Relaxed structures from a DFT study of one impact of a neutral 25 eV Ar atom on amorphous SiO2 with 2.1 OSiMe3 and 2.1 OH per nm²; incident along the normal, aimed at a point 0.1 Å from the highest Si atom, on a line that passes 1.55 Å from H 1.8 Å above the top and 1.67 Å from H 1.9 Å above the top

They can include metastable forms, forms that only their symmetry keeps from distorting, and reference structures, such as a clean host or a free molecule. Many lattices were held, and may come from another functional. Learned potentials proposed many of the starting structures, and made any amorphous part.

A slab after an impact (8 C, 33 H, 60 O and 32 Si atoms, net moment 1 μB), relaxed in r2SCAN with the first 19 atoms held:
133
Lattice="-0.1842 12.0409 0 -12.0482 0 0 0 0 27.5" pbc="T T F"
H -5.553 8.504 2
H -10.652 2.37 2.221
H -6.157 4.253 2.189
H -0.609 11.547 2.235
O -11.779 11.59 2.618
O -11.277 2.226 2.933
O -3.887 3.645 3.092
H -1.415 4.226 3.212
Si -5.443 3.958 3.436
Si -5.477 8.685 3.449
Si -11.277 0.764 3.654
O -4.856 10.182 3.744
H -9.108 4.14 3.884
Si -2.604 3.98 4.027
O -6.107 2.668 4.147
O -4.499 7.546 4.092
O -6.972 8.57 4.086
O -9.812 0.405 4.21
O -5.56 5.182 4.481
O -2.987 0.059 4.687
O -0.407 0.811 4.751
O -2.322 2.651 4.917
O -2.99 5.363 4.853
O -8.175 10.793 4.868
Si -4.402 6.187 5.011
Si -4.189 10.879 5.055
Si -7.873 9.266 5.25
Si -1.894 1.129 5.274
Si -9.127 4.288 5.312
Si -8.735 0.089 5.38
O -9.332 5.869 5.447
O -9.282 8.464 5.504
O -7.627 1.237 5.675
Si -6.738 2.591 5.656
O -3.361 9.686 5.788
O -7.707 3.846 5.942
O -10.277 3.433 6.082
O -5.32 11.44 6.122
Si -9.49 7.128 6.414
O -4.737 6.414 6.574
O -7.017 9.225 6.638
O -5.615 2.741 6.831
O -9.666 11.861 6.787
O -1.802 1.053 6.891
O -10.939 6.968 7.153
Si -3.038 9.525 7.367
O -0.385 3.232 7.465
O -8.286 7.099 7.519
Si -10.822 3.306 7.609
O -1.549 10.05 7.603
O -3.063 3.207 7.679
Si -5.125 11.556 7.745
Si -1.675 2.357 7.869
O -3.216 8.018 7.865
Si -4.506 2.519 7.988
Si -4.512 7.056 8.044
Si -7.332 8.341 7.971
O -4.236 0.926 8.052
Si -10.123 0.318 8.184
O -4.099 10.408 8.222
O -10.165 1.957 8.28
O -11.832 11.851 8.268
O -10.456 4.674 8.44
O -5.894 7.821 8.499
Si -11.072 6.19 8.594
Si -0.74 10.687 8.837
O -6.392 11.456 8.767
O -8.169 9.236 9.023
O -4.124 6.035 9.231
O -0.509 6.067 9.257
O -1.44 1.929 9.411
O -11.928 9.454 9.412
O -9.504 11.604 9.381
O -4.915 2.923 9.513
O -10.318 7.224 9.619
O -1.762 11.354 9.923
Si -8.849 10.274 10.072
Si -11.084 8.464 10.369
Si -6.319 11.472 10.426
Si -1.844 0.821 10.52
H -4.239 10.66 10.692
O -3.431 1.016 10.822
Si -4.739 1.993 10.849
Si -3.829 6.483 10.794
O -5.998 0.963 10.948
Si -0.739 6.266 10.885
O -3.898 8.08 10.995
H -4.714 8.613 10.995
O -9.92 9.429 10.981
O -5.149 10.488 10.989
O -7.682 10.849 11.029
O -2.299 6.077 11.182
O -0.133 7.75 11.34
H -4.915 4.776 11.705
O -11.941 5.173 11.714
O -4.89 5.753 11.769
O -1.001 1.014 11.872
O -4.691 2.997 12.108
H -1.617 9.925 12.382
H -10.806 11.09 12.419
H -9.689 2.913 12.535
Si -10.687 5.194 12.81
H -11.36 2.882 13.111
H -2.956 10.816 13.117
Si -0.667 0.104 13.238
H -10.304 0.629 13.158
H -7.489 3.306 13.173
C -10.397 3.396 13.219
C -1.884 10.597 13.206
C -11.086 11.755 13.241
H -6.734 4.873 13.517
Si -5.11 3.026 13.742
H -5.903 0.683 13.798
C -6.783 3.824 13.832
H -3.767 5.04 14.112
H -11.266 7.272 14.061
H -1.746 10.033 14.139
H -10.028 3.265 14.243
H -10.799 11.254 14.174
H -4.206 0.766 14.3
C -11.192 6.208 14.305
C -5.175 1.275 14.366
H -2.837 3.603 14.579
C -3.831 4.061 14.6
C -1.098 1.108 14.748
H -2.12 1.5 14.697
H -0.124 5.874 14.674
H -7.194 3.791 14.848
H -0.417 1.951 14.907
H -10.46 6.099 15.114
H -5.487 1.257 15.418
H -1.044 0.463 15.636
H -4.105 4.224 15.65

A free molecule (1 C and 3 H atoms, net moment 1 μB), relaxed in r2SCAN:
4
pbc="F F F"
C -0.001 0.001 -0.001
H -0.111 0.921 0.56
H 0.783 -0.092 -0.743
H -0.671 -0.831 0.184
